| Formula | Symmetry | System | Functional | Surface energy [J/m2] |
|---|---|---|---|---|
| Al2SrAs2O7(0001) surface | R-3c, no. 167 | - | DFT-r2SCAN | 0.79 |
| MAB phase manganese aluminum boride(151) surface | - | - | DFT-r2SCAN | 2.27 |
| Sc3P2Te(10-11) surface | P6_3/mmc, no. 194 | - | DFT-r2SCAN | 1.08 |
| Mo2Be | I4/mcm | (332) surface | DFT-r2SCAN | 3.28 |
| LiGeSbTe3(010) surface | Imm2, no. 44 | - | DFT-r2SCAN | 0.20 |
| ScB3O6(010) surface | Ibam, no. 72 | - | DFT-r2SCAN | 0.54 |
| ordered FeGe0.5Si0.5(103) surface | P4/mmm, no. 123 | spin-restricted | DFT-r2SCAN | 1.61 |
| spinel MgY2Te4(100) surface | - | - | DFT-r2SCAN | 0.48 |
| La2InTe | Cmcm | (111) surface | r2SCAN+rVV10 | 0.79 |
| Ni7Sn8 | P2/m | (10-2) surface, no spin | DFT-r2SCAN | 1.05 |
| Rh2Sn | Pnma | (013) surface | r2SCAN+rVV10 | 1.86 |
| Mg3Cu4Al2 | C2/m | (110) surface | DFT-r2SCAN | 1.43 |
| TaNb4Ge3 | I4/mcm | (111) surface | DFT-r2SCAN | 2.12 |
| SmKB12(211) surface | Fm-3m, no. 225 | - | DFT-PBEsol | 2.34 |
| BiLa3O7(011) surface | Cmcm, no. 63 | - | r2SCAN+rVV10 | 0.97 |
| SnPb3Te4(01-18) surface | R-3m, no. 166 | - | r2SCAN+rVV10 | 0.32 |